compound, space group, case, theory, dNN(Sb–Se) at q = 0 [Å], magnitude of the Sb displacement from its lattice site for defect charge 0 [Å], dNN(Sb–Se) at q = -1 [Å], magnitude of the Sb displacement from its lattice site for defect charge -1 [Å]
MgZnSe₂, "P4̄m2, no. 115", "Sb substitutional on Mg, atomically ordered alloy", HSE06 hybrid DFT, 2.71, 0.77, 2.71, 0.87